Ni4SiGe (space group Pmn21, #31) by LDA -> electronic DOS in a window of about ±0.4 eV centered on the Fermi energy 0.425 states/eV per atom
GaInZn8Ti10 (space group I4/mmm, #139) by HSE06 -> electronic DOS in a window of about ±0.4 eV centered on the Fermi energy 0.713 states/eV per atom
NiCoFe2Ge8 (space group Immm, #71), +0.8% biaxial strain in the (010) plane by r²SCAN -> electronic DOS in a window of about ±0.4 eV centered on the Fermi energy 0.272 states/eV per atom, spin polarization P close to the Fermi level 33.35 %, maximum local spin moment 1.045 Bohr magnetons
VZr4Ge3 (space group I4/mcm, #140) by vdW-DF3-opt1 -> electronic DOS in a window of about ±0.4 eV centered on the Fermi energy 0.724 states/eV per atom
Nb7Ta4 (space group P-1, #2), -1.5% biaxial strain in the (001) plane, other dimensions held by PBEsol -> electronic DOS in a window of about ±0.4 eV centered on the Fermi energy 1.354 states/eV per atom, E_strain 11.37 meV per atom, mean biaxial stress (tension positive) -6.576 GPa
Ni2SnSeS2 (space group C2/m, #12) by PBEsol -> electronic DOS in a window of about ±0.4 eV centered on the Fermi energy 0.539 states/eV per atom
VMo3B4 (space group P-1) by HSE06 -> electronic DOS in a window of about ±0.4 eV centered on the Fermi energy 0.387 states/eV per atom
Sn2SSe3 (space group Pmm2, #25) by vdW-DF-C09 -> electronic DOS in a window of about ±0.4 eV centered on the Fermi energy 0.215 states/eV per atom